## a-InGaZnO4 at a low density of 5.24 g/cm³, Zn atom (neighbours O at 1.91, 2.00 and 2.14 Å; H at 1.81 Å; nearest metal Ga at 2.83 Å; 1.81 Å from the defect) at an O vacancy holding one H (charge +1; as H on metal; the missing O was bonded to 1 In, 1 Ga and 1 Zn; nearest metals Zn at 1.9 Å, In at 2.2 Å, Zn at 2.7 Å, Ga at 2.9 Å and In at 3.2 Å)
HSE06 ΔSCF on r2SCAN geometries results
remark: not checked against measurements; a learned potential made the glass; without the cell's charged background, about 0.2 eV higher per unit of positive charge
core-level Zn 2p binding-energy shift (relative to its element's mean in the defect-free film): 0.90 eV